DFT results

Compound	Space group	System	Theory	Remark	Result
In6AlBN2P6	Imm2	+2.25% uniaxial strain along [010], other dimensions held	DFT (PBE)	-	strain-induced change in total energy 4.562 meV atom⁻¹; axial stress under uniaxial loading (tensile positive) 3.065 GPa
Mg2CdO3	C2/m	+0.75% biaxial strain in the (100) plane	PET-OMAD-S (machine-learned potential)	-	strain-induced change in total energy 0.944 meV atom⁻¹; average in-plane stress (σ_xx + σ_yy)/2 (tensile > 0) 1.877 GPa
ordered Cd0.5Hg0.5Se	P-4m2	+0.5% biaxial strain in the (001) plane	WC	-	strain-induced change in total energy 0.119 meV atom⁻¹; average in-plane stress (σ_xx + σ_yy)/2 (tensile > 0) 0.151 GPa
ZrPtS4	P2/m	+2.25% shear strain between [010] and [001]	vdW-DF-cx	-	strain-induced change in total energy 1.202 meV atom⁻¹; shear stress 0.863 GPa
hexagonal boron nitride	-	+1% uniaxial strain along [1-100]	DFT-LDA	-	strain-induced change in total energy 2.366 meV atom⁻¹; axial stress under uniaxial loading (tensile positive) 8.845 GPa
FeCo3S8	R-3	+2% biaxial strain in the (0001) plane, other dimensions held	DFT (PBE)	doubtful	strain-induced change in total energy 9.546 meV atom⁻¹
ordered AlP0.5As0.5	R3m	-0.5% biaxial strain in the (0001) plane	r2SCAN+D3(BJ)	-	strain-induced change in total energy 0.656 meV atom⁻¹; average in-plane stress (σ_xx + σ_yy)/2 (tensile > 0) -0.966 GPa
Tl2TaNbO6	P4/mmm	+2% uniaxial strain along [110]	DFT (PBEsol)	-	strain-induced change in total energy 3.824 meV atom⁻¹; axial stress under uniaxial loading (tensile positive) 4.856 GPa
In6PNAs4	Pmm2	+2.4% biaxial strain in the (001) plane, other dimensions held	DFT (PBE)	-	strain-induced change in total energy 11.18 meV atom⁻¹; average in-plane stress (σ_xx + σ_yy)/2 (tensile > 0) 2.647 GPa
ordered Mg0.5Zn0.5O	R3m	+3% biaxial strain in the (0001) plane, other dimensions held	PET-OMat-S+D3(BJ) (machine-learned potential)	-	strain-induced change in total energy 19.32 meV atom⁻¹; average in-plane stress (σ_xx + σ_yy)/2 (tensile > 0) 8.089 GPa
Al6MoO12	R-3	+2.25% shear strain between [11-20] and [1-100]	r2SCAN meta-GGA	-	strain-induced change in total energy 1.916 meV atom⁻¹; shear stress 3.030 GPa
Li2H6SeSO10	P1	+1.6% biaxial strain in the (010) plane, other dimensions held	DFT (PBEsol)	-	strain-induced change in total energy 1.064 meV atom⁻¹; average in-plane stress (σ_xx + σ_yy)/2 (tensile > 0) 1.057 GPa